compound	case	functional	remark	result
amorphous InGaZnO4	O atom (bonded to 1 In, 1 Ga and 1 Zn; to 1 In, 1 Ga and 2 Zn without the defect; 2.69 Å from the defect) at an O vacancy holding one H (charge -1; as H on metal; the missing O was bonded to 1 In, 1 Ga and 1 Zn; nearest metals Zn at 2.0 Å, In at 2.1 Å, Ga at 2.2 Å, Ga at 2.6 Å and Ga at 2.9 Å)	r2SCAN	such values missed their lab check; a learned potential made the glass; it may ionize in a larger cell; metals trap two of the electrons, and in HSE06 such forms are almost never as stable as charge +1; the sign means little, as η is near 1	¹⁷O quadrupole coupling constant (C_Q) 3.32 MHz; electric field gradient asymmetry parameter 0.91
amorphous InGaZnO_x (In/Ga/Zn molar ratio 2/1/2)	O atom (bonded to 1 In, 1 Ga and 2 Zn; 2.79 Å from the defect) at an O vacancy holding one H (charge -1; as H on metal; the missing O was bonded to 1 In, 1 Ga and 1 Zn; nearest metals Ga at 1.9 Å, Zn at 1.9 Å, In at 2.2 Å, In at 3.5 Å and Ga at 3.5 Å)	HSE06 on r2SCAN geometries	such values missed their lab check; a learned potential made the glass; it may ionize in a larger cell; metals trap two of the electrons, and in HSE06 such forms are almost never as stable as charge +1	¹⁷O quadrupole coupling constant (C_Q) 3.65 MHz